Simulation summary

PBEsol predicts that a 2D sheet of ReS4Sn has a density of states within about 0.2 eV of the Fermi level of 0.641 states/eV per atom.
r²SCAN predicts that ordered Hf0.5Ti0.5N (space group P-6m2) has a density of states within about 0.2 eV of the Fermi level of 0.263 states/eV per atom.